Simulation summary

* Ca2TiO(PO4)2 (space group Cc): r2SCAN hole effective mass at 16° from the a axis 2.5 m₀, effective mass of holes at 16° to the ab-plane normal 8.0 m₀, m*h,b 9.1 m₀
* InZnSb2 (space group I-42d): r2SCAN+rVV10 real relative permittivity (n² − k²) at 633 nm 3.7, imaginary part of the dielectric function at 633 nm 2.4